1. trigonal Ga₅AlP₄As₂ in P3m1: DFT-r2SCAN formation energy per atom -0.35 eV/atom
2. Hf3TaP in Pm-3m: WC formation energy per atom 0.01 eV/atom
3. tetragonal TiNbZn₆ intermetallic in P4/mmm: DFT-HSE06 formation energy per atom -0.16 eV/atom
4. rhombohedral Ba₂CuAu intermetallic in R3m: TM (remark: doubtful: the cell isn't fully relaxed) formation energy per atom -0.25 eV/atom
5. trigonal Zr₅S₂Se₆Te₂ in P3m1: PET-OMat-S (machine-learned potential) (remark: doubtful: it includes the strain energy of another functional's geometry) formation energy per atom -1.29 eV/atom
6. hexagonal magnesium tantalum carbide (MgTa₂C) in P6₃/mmc: r2SCAN-L formation energy per atom -0.34 eV/atom
7. orthorhombic magnesium tin oxide (MgSn₃O₄) in Amm2: DFT-HSE06 (remark: doubtful: it includes the strain energy of another functional's geometry) formation energy per atom -1.49 eV/atom
8. NiSbO2 in C2221: DFT (LDA) (remark: doubtful: it includes the strain energy of another functional's geometry) formation energy per atom -1.06 eV/atom
9. rhombohedral potassium sodium bismuth bromide (KNa₂BiBr₆) in R3: r2SCAN+D3(BJ)-ATM formation energy per atom -1.62 eV/atom
10. orthorhombic strontium carbonate in Imm2: r2SCAN+D3(BJ) formation energy per atom -2.45 eV/atom [experiment: SrCO3 (Pnma): formation enthalpy = -1220.1 kJ/mol, or -2.5291 eV/atom (298 K)]
11. orthorhombic GeSi₅ in Imm2: PET-OMAD-S (machine-learned potential) formation energy per atom 0.00 eV/atom
12. rhombohedral lutetium iridium fluoride (LuIrF₆) in R3̄: DFT-PBEsol formation energy per atom -2.60 eV/atom
13. monoclinic BaSrScNbO₆ in Cm: DFT-PBEsol formation energy per atom -3.22 eV/atom
14. zincblende mercury sulfide: vdW-DF-C09 formation energy per atom -0.36 eV/atom [experiment: formation enthalpy = -53.6 kJ/mol (black, cubic)]
15. tetragonal cesium hexafluoroscandate in I4/m: DFT-r2SCAN formation energy per atom -3.55 eV/atom
16. CdHg3S3Se in R3m: DFT-r2SCAN formation energy per atom -0.38 eV/atom